Calculated properties

wurtzite AlN (P63mc), C on N's site next to Hf on Al's site, charge +1, spin 1/2, about C3v symmetry, nucleus: N with 4 Al at 1.90 to 1.95 Å, 5.09 Å from the atom with the most spin / HSE06 / nitrogen-14 hyperfine interaction tensor eigenvalue closest to zero 0.00 MHz / ¹⁴N principal hyperfine coupling constant (middle by magnitude) 0.00 MHz / largest-magnitude principal component of the nitrogen-14 hyperfine interaction 1.40 MHz / core contribution to A$_{iso}$(¹⁴N) -0.41 MHz